DFT results

Formula	Symmetry	System	Functional	Result	experiment
ZnWO4	P2/c	-	vdW-DF3-opt2	heat of formation -2.1 eV per atom	formation enthalpy -294.6 kcal/mol (sanmartinite, 298 K)
half-Heusler NiYSb	-	based on the r2SCAN crystal structure	PBEsol-1/2	theoretical direct band gap 1.38 eV	-